rearranged form of bare C54-TiSi2(001), after adsorbing 15.3 Br per nm², lateral cell area of 1.57 nm²
functional: r²SCAN+rVV10
remark: a lower structure may exist; a rebuilt layer, which a real surface needn't reach; from a provisional projection; r2SCAN+rVV10's magnetism here may be an artefact
pre-modification mean ICOHP of the back bonds to Ti that survive, at surface Si that becomes bonded to 1 added Br: -2.68 eV
final-state average ICOHP of the unbroken back bonds to Ti of surface Si atoms having 1 added Br neighbours: -2.75 eV